Calculated properties

Compound & Symmetry & System & Functional & Remark & Result \\
\hline
wurtzite AlN co-doped with In (4.17% of cation sites) and Gd (4.17% of cation sites) & - & zero stress, single Al$_{44}$In$_2$Gd$_2$N$_{48}$ SQS, monodomain state & GGA-PBEsol & not checked against measurements & piezoelectric constant e33 1.59 C/m²; piezoelectric constant e31 -0.64 C/m²; piezoelectric constant e15 -0.37 C/m²; piezoelectric constant e31,f of a clamped film -1.17 C/m² \\
Ni adatom on a free-standing 1T-TiS$_2$ monolayer containing a single top-layer S vacancy & - & relaxed adsorption geometry, approach from above & r2SCAN+rVV10 & the spin state depends on the k-mesh & Hirshfeld moment of Ni 0.05 μB; net spin moment 1.3 μB \\
silanol-terminated alpha-cristobalite SiO$_2$ (101) surface, 4.9 OH nm⁻², all single silanols & - & etch step (*O)3Si(OH) + HF(g) + HF(g) → (*O)2SiF(OH) + *OH + HF(g) (HF breaking the Si-O back bond, with a second HF as the proton's relay), 1.63 nm² surface cell & ωB97M-V//r2SCAN+rVV10 & r2SCAN+rVV10 missed its lab check on barriers & activation barrier (from the adsorbed state) 1.47 eV; transition-state energy (relative to the separated reactants) 0.28 eV; reverse barrier (from the adsorbed products) 0.77 eV \\
amorphous Ga2O3 & - & 13 O atoms (those within 4 Å of the defect) at an O vacancy (charge 0; the missing O was bonded to 3 Ga; nearest metals Ga at 1.4 Å, Ga at 1.5 Å, Ga at 2.3 Å, Ga at 3.2 Å and Ga at 3.6 Å) & r²SCAN & not checked against measurements; a learned potential made the glass & mean initial-state O 1s binding-energy shift (relative to the same atoms without the defect) -0.17 eV \\
clean (100)-oriented TiN surface & - & surface N atom (bonded to 5 Ti, and to Ga of the adsorbate; 0.1 Å above the adsorbate-free surface's top heavy atom) beside intact adsorbed GaEt3, 0.86 nm⁻² coverage & r2SCAN+rVV10 & - & shortest bond length N-Ti 2.16 Å; longest bond length N-Ti 2.20 Å; bond length N-Ga (to the adsorbate) 2.11 Å \\
aqueous oxidation of the Si-Si bond of SiH2(OH)-SiH2PH2 (a cluster model of phosphorus-doped silicon) by peracetic acid & - & 1 M etchant, +3 explicit H2O, multi-step oxidation & r2SCAN-D4/SMD//B3LYP-D4 & this method missed its lab check & Gibbs energy barrier at 25 °C (largest rise from the reactants or any minimum reached first) 60.3 kJ/mol; log10 of the Eyring rate per bond in s⁻¹ (25 °C, 1 mol/L of etchant) 2.2 \\
gas-phase dissociative ionization e⁻ + Ta(NtBu)(OH) → Ta(OH)⁺ + NtBu + 2 e⁻ & - & - & B2GP-PLYP-D3(BJ)//ωB97X-D3(BJ) & not checked against measurements; a ground state's spin is unsure & thermochemical threshold energy at 0 K 13.20 eV \\
the reaction CHCO* → CH* + CO* on Mo(110) & - & - & optB88-vdW//rev-vdW-DF2 & the same calculation in rev-vdW-DF2 missed its lab check & activation barrier from the adsorbed reactant 0.75 eV \\
4H-silicon carbide & No. 186 & Mg-on-Si substitution, 4H polytype, charge -1, spin 1/2, on the quasi-cubic site of Si, about Cs symmetry, nucleus: Si with 4 C at 1.86 to 1.89 Å, 1.86 Å from the atom with the most spin & r2SCAN on HSE06 geometries & - & net spin on the atom (in its Voronoi cell) 0.002 electrons \\
bare (101) surface of anatase TiO$_2$ & - & ordered monolayer of the carboxylic acid C13H10O2 (R-COOH → RCOO* + H*, R = biphenyl-4-yl, H* on a surface anion), 2.58 molecules per square nanometre, with 1 in the computational cell & rev-vdW-DF2 & - & mean number of bonds to the surface 2 per molecule; mean bond length from the molecule's O to the surface's Ti 2.08 Å \\
monoclinic P21/c HfO$_2$ doped with 6.25% Te on the cation sites & - & zero external stress, random alloy modelled by one Hf$_{30}$Te$_2$O$_{64}$ SQS & GGA-PBEsol & - & mean static permittivity (at fixed strain) 19.6; lowest principal static permittivity (at fixed strain) 16.6; middle principal static permittivity (at fixed strain) 20.6; highest principal static permittivity (at fixed strain) 21.5 \\
gaseous Rh(PH3)⁻ & - & triplet, anion of: (phosphine)rhodium & r2SCAN-D4//ωB97X-D3(BJ) & the singlet is spin-contaminated, so the true gap is probably about twice this; a ground state's spin is unsure; more diffuse functions might bind the anion more & electronic energy of the singlet relative to the triplet -0.13 eV \\